PdNi₃Ge₂Si₂ in Pm | PET-OMat-S (machine-learned potential) | heat of formation: -0.38 eV/atom
Pb₄ZnSnTe₆ in P3̄m1 | PBE | heat of formation: -0.33 eV/atom
K₂Na₂OI₂ in I4/mmm | r²SCAN | heat of formation: -1.49 eV/atom
InBNP in P6̄m2 | PBE+D3 | heat of formation: 0.36 eV/atom